formula	symmetry	method	remark	result
Co6TaGe5	Cmmm	r2SCAN	-	crystal density 9.889 g/cm³; average nearest-neighbor distance 2.496 angstrom; cell length a 4.088 angstrom; b-axis lattice constant 12.65 angstrom; length of lattice vector c 5.828 angstrom; mean first-shell distance at the Ge site 2.630 angstrom
Ga3Sc5N8	Cmmm	HSE06	-	crystal density 5.283 g/cm³; average nearest-neighbor distance 2.159 angstrom; cell length a 6.215 angstrom; b-axis lattice constant 8.888 angstrom; length of lattice vector c 6.214 angstrom
Ti3Ru3GeSi2	P-62m	r2SCAN	-	crystal density 7.311 g/cm³; average nearest-neighbor distance 2.505 angstrom; cell length a 6.427 angstrom; length of lattice vector c 3.654 angstrom; average Ti-site bond length (11 nearest neighbors) 2.803 angstrom
ZnMgPb2S4	Pm	HSE06	-	crystal density 4.716 g/cm³; average nearest-neighbor distance 2.464 angstrom; cell length a 6.229 angstrom; b-axis lattice constant 4.012 angstrom; length of lattice vector c 8.911 angstrom; lattice parameter β (conventional cell) 90.34 deg
CuNi2Co2	R3m	PBEsol	-	crystal density 9.407 g/cm³; average nearest-neighbor distance 2.440 angstrom; cell length a 2.453 angstrom; length of lattice vector c 30.37 angstrom; average Ni-site bond length (12 nearest neighbors) 2.456 angstrom
CoMn4Nb5	P4/mmm	r2SCAN	-	crystal density 8.642 g/cm³; average nearest-neighbor distance 2.642 angstrom; cell length a 3.056 angstrom; length of lattice vector c 15.29 angstrom; average Co-site bond length (14 nearest neighbors) 2.835 angstrom
Mg4NiGdGe2	R-3m	PBEsol	-	crystal density 4.463 g/cm³; average nearest-neighbor distance 2.709 angstrom; cell length a 4.377 angstrom; length of lattice vector c 30.85 angstrom; mean first-shell distance at the Mg site 2.853 angstrom
NbZr8	I4/mmm	r2SCAN	-	crystal density 6.765 g/cm³; average nearest-neighbor distance 3.034 angstrom; cell length a 11.21 angstrom; length of lattice vector c 3.215 angstrom; average Nb-site bond length (8 nearest neighbors) 2.988 angstrom
Cu5Al7	Amm2	PBEsol	-	crystal density 5.112 g/cm³; average nearest-neighbor distance 2.543 angstrom; cell length a 3.734 angstrom; b-axis lattice constant 5.508 angstrom; length of lattice vector c 16.00 angstrom; average Cu-site bond length (12 nearest neighbors) 2.661 angstrom
FeRh2Sr2	Immm	PBEsol	not the ground state	crystal density 6.768 g/cm³; average nearest-neighbor distance 2.724 angstrom; cell length a 4.034 angstrom; b-axis lattice constant 5.631 angstrom; length of lattice vector c 9.436 angstrom; average Fe-site bond length (4 nearest neighbors) 2.472 angstrom
MgHgTe2	P63mc	PBEsol	-	crystal density 5.864 g/cm³; average nearest-neighbor distance 2.797 angstrom; cell length a 4.598 angstrom; length of lattice vector c 14.85 angstrom; average Mg-site bond length (4 nearest neighbors) 2.789 angstrom
NiCoSe3	R-3	r2SCAN	-	crystal density 6.960 g/cm³; average nearest-neighbor distance 2.362 angstrom; cell length a 6.059 angstrom; length of lattice vector c 15.96 angstrom; average Se-site bond length (4 nearest neighbors) 2.401 angstrom